At the GAM level, ordered LaP$_{0.2}$Sb$_{0.8}$ [I4/mmm, #139] ((001) biaxial strain, ε = +1.2%) shows a calculated VBM–CBM gap of 0.0 eV.
According to r²SCAN+D3(BJ), C$_{10}$H$_6$Tl$_2$F$_4$N$_4$ [C2/m, #12] (at 3 gigapascals) has an effective mass of electrons of 1.45 m_0.